cubic boron nitride, Co_B, charge-neutral, N↑ − N↓ = 2 | HSE06 hybrid DFT (remark: rough, as its electronic state depends on the k-points; the force constants are rough) | Co–N bond-stretching stiffness for each of the 4 N atoms closest to Co 22.2 eV/Å²